At the rigid-ion Morse (force field) level, ordered Sr0.25Ca0.75O [Pm-3m] shows an excess enthalpy over a mechanical mixture of Fm-3m SrO and Fm-3m CaO of 45.14 meV atom⁻¹.